DFT results

r2SCAN run on C1 Ge1 Si2 (100) (space group P-4m2, tetragonal), 8.7 Å thick film (remark: doubtful: it includes the strain energy of another functional's geometry) finished: γ_surf = 1.02 J m-2
PBE run on Ru (space group Fm-3m), (001) surface, 15.2 Å film finished: average DOS within approximately ±0.2 eV of the Fermi level = 1.375 states/eV per atom
HSE06@PBE run on O3 Sn2 Zn1 (100) (space group C2/m, monoclinic), 8.9 Å thick film finished: calculated minimum direct band gap = 2.934 eV
PBEsol run on Ca4 Se1 Te3 (space group Pm-3m, cubic) finished: mh* (harmonic average over directions) = 0.313 m_e, arithmetic mean of the Voigt and Reuss shear moduli = 26.98 GPa, modulus of elasticity (Hill average) = 66.82 GPa, max. Γ phonon freq. (computed cell) = 192.6 cm⁻¹, enthalpy of mixing ΔH_mix from the Fm-3m end members CaSe and CaTe = 31.72 meV atom⁻¹, Hill-averaged Poisson ratio = 0.239
WC run on Ga3 O6 Sc1 (space group R3, rhombohedral) (remark: doubtful: it includes the strain energy of another functional's geometry) finished: enthalpy of mixing ΔH_mix from the R-3c end members Sc2O3 and Ga2O3 = 22.22 meV atom⁻¹
PBE run on Ga6 Nb1 Ta1 (010) (space group C2/m, monoclinic), 7.7 Å thick film finished: γ_surf = 1.44 J m-2
PBEsol run on chalcopyrite MgSiAs2 (space group I-42d), neutral Mg vacancy, 32-atom cell, from the pure elements finished: formation energy = 3.12 eV
PBEsol run on Au1 In1 Te2 (11-20) (space group P3m1, trigonal), 4.5 Å thick film finished: ⟨dNN⟩ = 2.670 Å, slab thickness d between the centres of the outermost atoms = 3.362 Å, shortest interatomic distance d_min = 2.599 Å
PBE+D3(BJ) run on Br1 P1 Pt1 (space group P3m1, trigonal) finished: enthalpy of formation = -0.30 eV per atom
PBEsol run on C6 Nb1 Ti2 W3 (010) (space group C2/m, monoclinic), 9.2 Å thick film finished: γ_surf = 3.16 J m-2
WC run on Al3 As3 Ga1 P1 (space group Pm, monoclinic) finished: calculated band gap = 1.23 eV
PBE run on Al1 Cu1 (space group R-3m, rhombohedral), neutral missing aluminum atom (V_Al), supercell size: 32 atoms, chemical potential limit: Al-rich finished: formation energy = 1.17 eV
r2SCAN run on Au1 C1 Sr2 (space group Cmcm, orthorhombic) (remark: doubtful: it includes the strain energy of another functional's geometry) finished: enthalpy of formation = 0.12 eV per atom
r2SCAN+D3(BJ) run on Al2 As1 Ga1 Sb2 (100) (space group Imm2, orthorhombic), 4.3 Å thick film finished: ionization potential = 5.45 eV
PBEsol run on Mg2 N4 Si1 Sn1 (space group I-4, tetragonal), neutral magnesium-on-tin antisite (Mg_Sn), supercell of 32 atoms finished: mean outward relaxation of the nearest neighbours around the defect = 0.022 Å, maximum host-atom displacement Δr_max = 0.053 Å
PBEsol run on Cd1 Mg1 O6 Zn4 (space group Cm, monoclinic), neutral magnesium-on-zinc antisite (Mg_Zn) (site 3 of 4), supercell of 24 atoms finished: mean outward relaxation of the nearest neighbours around the defect = -0.004 Å, maximum host-atom displacement Δr_max = 0.012 Å
PBEsol run on tetragonal FeTe (space group P4/nmm), sheet, 2 layers finished: average DOS within approximately ±0.2 eV of the Fermi level = 0.711 states/eV per atom, spin polarization near EF = 8.01 %, largest atomic spin magnetic moment = 1.981 Bohr magnetons
PBE+D3(BJ) run on MoPBr (space group P63mc), sheet, 1 layer finished: cleavage energy Ecl = 0.97 J m-2
PBEsol run on As1 Ga3 P2 (space group P3m1, trigonal), neutral phosphorus-on-gallium antisite (P_Ga) (next to 3 As and 1 P), supercell of 24 atoms finished: mean outward relaxation of the nearest neighbours around the defect = 0.009 Å, maximum host-atom displacement Δr_max = 0.080 Å
PBE run on rocksalt niobium(IV) carbide (001) (space group Fm-3m, cubic), 4.5 Å thick film finished: ⟨dNN⟩ = 2.133 Å, slab thickness d between the centres of the outermost atoms = 2.240 Å, shortest interatomic distance d_min = 2.133 Å
PBE run on N3 Nb1 Ti2 (100) (space group C2/m, monoclinic), 19.4 Å thick film finished: ⟨dNN⟩ = 2.099 Å, slab thickness d between the centres of the outermost atoms = 17.43 Å, shortest interatomic distance d_min = 2.012 Å
HSE06 run on MnS2 (manganese disulphide) (space group Fd-3m, cubic) finished: largest atomic spin magnetic moment = 3.355 Bohr magnetons; vs observed: MnS2 (Pa-3): ordered moment 5 μB (for Mn, 4.2 K)
PBEsol run on Cd2 S3 Se2 Zn3 (space group R3m, rhombohedral) finished: mh* (harmonic average over directions) = 0.374 m_e
PBEsol run on As3 In8 Mg4 Sb1 (space group Cm, monoclinic) (remark: doubtful) finished: average DOS within approximately ±0.4 eV of the Fermi level = 0.290 states/eV per atom